Calculated properties

1. In8Se in I4/mmm: r2SCAN average Bader charge of In 0.12 e, average Bader charge of Se -0.97 e
2. C9H12Cu2N8O3 in P-1: r2SCAN+rVV10 VB1–VB2 splitting in the spin channel of the VBM 0.00 eV, splitting between the highest spin-up and highest spin-down valence states 0.05 eV
3. RbCeMgBr6 (rubidium cerium magnesium bromide) in P-31c: r2SCAN+U V/N 38.4 Å³ per atom
4. LiThPdIn intermetallic in F-43m: r2SCAN shifted to the HSE06 gap+SOC n(0) 5.72, ion-clamped dielectric constant 32.7, real part of the complex refractive index at 589 nm 3.41, E_onset (direct absorption, α = 1/μm) 0.34 eV, calculated absorption onset relative to the band gap 0.11 eV, E_onset (direct absorption, α = 10/μm) 0.89 eV